DFT results

Sr<sub>3</sub>AsP (P2<sub>1</sub>/c) by r2SCAN+rVV10 → As 4s electron count per atom (filled states) 1.8, mean energy of the filled arsenic 4s states measured from the valence band edge -9.48 eV, As 4p electron count per atom (filled states) 4.9, mean energy of the filled arsenic 4p states measured from the valence band edge -1.42 eV, P 3p electron count per atom (filled states) 4.9, mean energy of the filled phosphorus 3p states measured from the valence band edge -1.05 eV
LaRhSi (P4/nmm) by DFT (r2SCAN) → La 5d electron count per atom (filled states) 2.2, occupied La 5d band centre relative to E<sub>F</sub> -2.10 eV, La 4f electron count per atom (filled states) 0.1, occupied La 4f band centre relative to E<sub>F</sub> -2.04 eV, Rh 4d electron count per atom (filled states) 8.3, occupied Rh 4d band centre relative to E<sub>F</sub> -3.50 eV
Y<sub>2</sub>Rh<sub>6</sub>BC (Fm-3m) by DFT (r2SCAN) → Y 4d electron count per atom (filled states) 1.9, occupied Y 4d band centre relative to E<sub>F</sub> -2.83 eV, Rh 4d electron count per atom (filled states) 8.2, occupied Rh 4d band centre relative to E<sub>F</sub> -2.63 eV, B 2p electron count per atom (filled states) 2.4, occupied B 2p band centre relative to E<sub>F</sub> -4.34 eV
Cs<sub>2</sub>KGaAs<sub>2</sub> (Ibam) by r2SCAN+rVV10 → Ga 4p electron count per atom (filled states) 1.9, As 4s electron count per atom (filled states) 1.6, mean energy of the filled arsenic 4s states measured from the valence band edge -9.50 eV, As 4p electron count per atom (filled states) 4.3, mean energy of the filled arsenic 4p states measured from the valence band edge -1.26 eV
Ta<sub>3</sub>Nb<sub>4</sub>W (P4/mmm) by DFT (r2SCAN) → Ta 5d electron count per atom (filled states) 3.9, occupied Ta 5d band centre relative to E<sub>F</sub> -1.67 eV, Nb 4d electron count per atom (filled states) 4.3, occupied Nb 4d band centre relative to E<sub>F</sub> -1.80 eV, W 5d electron count per atom (filled states) 4.9, occupied W 5d band centre relative to E<sub>F</sub> -1.89 eV
CaAu<sub>2</sub>Bi (Fm-3m) by DFT (r2SCAN) → Au 5d electron count per atom (filled states) 9.8, occupied Au 5d band centre relative to E<sub>F</sub> -4.48 eV, Bi 6s electron count per atom (filled states) 1.9, occupied Bi 6s band centre relative to E<sub>F</sub> -11.24 eV, Bi 6p electron count per atom (filled states) 3.8, occupied Bi 6p band centre relative to E<sub>F</sub> -3.37 eV
HfPt<sub>8</sub>Cu<sub>2</sub> (C2/m) by DFT (r2SCAN) → Hf 5d electron count per atom (filled states) 2.9, occupied Hf 5d band centre relative to E<sub>F</sub> -3.94 eV, Pt 5d electron count per atom (filled states) 9.0, occupied Pt 5d band centre relative to E<sub>F</sub> -3.42 eV, Cu 3d electron count per atom (filled states) 9.7, occupied Cu 3d band centre relative to E<sub>F</sub> -2.40 eV
TaMo<sub>2</sub> (I4/mmm) by DFT (r2SCAN) → Ta 5d electron count per atom (filled states) 3.9, occupied Ta 5d band centre relative to E<sub>F</sub> -2.40 eV, Mo 4d electron count per atom (filled states) 5.2, occupied Mo 4d band centre relative to E<sub>F</sub> -2.44 eV
Ca2Au15In2 (R-3m) by DFT (r2SCAN) → Au 5d electron count per atom (filled states) 9.8, occupied Au 5d band centre relative to E<sub>F</sub> -4.54 eV, In 5s electron count per atom (filled states) 1.5, occupied In 5s band centre relative to E<sub>F</sub> -5.29 eV, In 5p electron count per atom (filled states) 2.3, occupied In 5p band centre relative to E<sub>F</sub> -3.69 eV
C2H6MnO6 (P21/c) by r2SCAN+U+rVV10 → Mn 3d electron count per atom (filled states) 5.2, mean energy of the filled manganese 3d states measured from the valence band edge -1.94 eV, H 1s electron count per atom (filled states) 0.5, mean energy of the filled hydrogen 1s states measured from the valence band edge -7.37 eV, C 2p electron count per atom (filled states) 2.0, mean energy of the filled carbon 2p states measured from the valence band edge -7.13 eV
Sr<sub>7</sub>H<sub>12</sub>Br<sub>2</sub> (P-6) by DFT (r2SCAN) → H 1s electron count per atom (filled states) 1.6, mean energy of the filled hydrogen 1s states measured from the valence band edge -0.91 eV, Br 4p electron count per atom (filled states) 5.8, mean energy of the filled bromine 4p states measured from the valence band edge -2.79 eV
Ti<sub>4</sub>Al<sub>2</sub>ON (P-3m1) by DFT (r2SCAN) → N 2p electron count per atom (filled states) 4.1, occupied N 2p band centre relative to E<sub>F</sub> -5.53 eV
Pt<sub>4</sub>AuZn (P4/mmm) by DFT (r2SCAN) → Pt 5d electron count per atom (filled states) 9.1, occupied Pt 5d band centre relative to E<sub>F</sub> -2.99 eV, Au 5d electron count per atom (filled states) 9.7, occupied Au 5d band centre relative to E<sub>F</sub> -4.22 eV, Zn 3d electron count per atom (filled states) 10, occupied Zn 3d band centre relative to E<sub>F</sub> -7.22 eV
YZnGa<sub>3</sub> (C2) by DFT (r2SCAN) → Y 4d electron count per atom (filled states) 2.1, occupied Y 4d band centre relative to E<sub>F</sub> -2.91 eV, Zn 3d electron count per atom (filled states) 9.9, occupied Zn 3d band centre relative to E<sub>F</sub> -8.26 eV, Ga 4s electron count per atom (filled states) 1.0, occupied Ga 4s band centre relative to E<sub>F</sub> -7.76 eV
C<sub>3</sub>H<sub>3</sub>IO<sub>2</sub> (Cmce) by r2SCAN+rVV10 → C 2p electron count per atom (filled states) 2.5, mean energy of the filled carbon 2p states measured from the valence band edge -4.91 eV, H 1s electron count per atom (filled states) 0.6, mean energy of the filled hydrogen 1s states measured from the valence band edge -6.52 eV, O 2p electron count per atom (filled states) 4.6, mean energy of the filled oxygen 2p states measured from the valence band edge -3.96 eV
HfTiPt<sub>6</sub> (P4/mmm) by DFT (r2SCAN) → Hf 5d electron count per atom (filled states) 2.9, occupied Hf 5d band centre relative to E<sub>F</sub> -4.52 eV, Ti 3d electron count per atom (filled states) 2.7, occupied Ti 3d band centre relative to E<sub>F</sub> -3.63 eV, Pt 5d electron count per atom (filled states) 8.9, occupied Pt 5d band centre relative to E<sub>F</sub> -4.24 eV
Pd<sub>3</sub>As<sub>2</sub>S<sub>8</sub> (P-3m1) by r2SCAN+rVV10 → Pd 4d electron count per atom (filled states) 8.9, mean energy of the filled palladium 4d states measured from the valence band edge -2.36 eV, As 4s electron count per atom (filled states) 1.5, mean energy of the filled arsenic 4s states measured from the valence band edge -12.68 eV, As 4p electron count per atom (filled states) 2.7, S 3p electron count per atom (filled states) 4.4
CsH<sub>3</sub>PO<sub>3</sub>F (P2<sub>1</sub>/c) by r2SCAN+rVV10 → O 2p electron count per atom (filled states) 5.0, mean energy of the filled oxygen 2p states measured from the valence band edge -2.21 eV, F 2p electron count per atom (filled states) 5.7, mean energy of the filled fluorine 2p states measured from the valence band edge -2.58 eV
Nd<sub>2</sub>O<sub>2</sub>(CN<sub>2</sub>) (P-3m1) by DFT (r2SCAN) → N 2p electron count per atom (filled states) 3.9, mean energy of the filled nitrogen 2p states measured from the valence band edge -2.75 eV
Mn<sub>2</sub>Pd<sub>3</sub>Ag (P4/mmm) by DFT (r2SCAN) → Mn 3d electron count per atom (filled states) 5.4, occupied Mn 3d band centre relative to E<sub>F</sub> -3.26 eV, Pd 4d electron count per atom (filled states) 9.4, occupied Pd 4d band centre relative to E<sub>F</sub> -2.86 eV, Ag 4d electron count per atom (filled states) 9.9, occupied Ag 4d band centre relative to E<sub>F</sub> -4.28 eV
InGa<sub>3</sub>Sn<sub>2</sub> (Cmcm) by DFT (r2SCAN) → Ga 4p electron count per atom (filled states) 2.1, occupied Ga 4p band centre relative to E<sub>F</sub> -3.93 eV, Sn 5s electron count per atom (filled states) 1.4, occupied Sn 5s band centre relative to E<sub>F</sub> -6.73 eV, Sn 5p electron count per atom (filled states) 2.2, occupied Sn 5p band centre relative to E<sub>F</sub> -3.20 eV
BiIr2O6 (P-31m) by DFT (r2SCAN) → Bi 6s electron count per atom (filled states) 1.8, mean energy of the filled bismuth 6s states measured from the valence band edge -9.39 eV, Bi 6p electron count per atom (filled states) 1.2, mean energy of the filled bismuth 6p states measured from the valence band edge -5.22 eV, Ir 5d electron count per atom (filled states) 6.6, mean energy of the filled iridium 5d states measured from the valence band edge -3.81 eV
ScZr<sub>4</sub>S<sub>8</sub> (R-3m) by DFT (r2SCAN) → Sc 3d electron count per atom (filled states) 1.8, Zr 4d electron count per atom (filled states) 2.8, S 3p electron count per atom (filled states) 4.6, occupied S 3p band centre relative to E<sub>F</sub> -4.17 eV
RbPdRu<sub>2</sub>O<sub>8</sub> (C2/m) by DFT (r2SCAN) → O 2p electron count per atom (filled states) 4.7, mean energy of the filled oxygen 2p states measured from the valence band edge -4.51 eV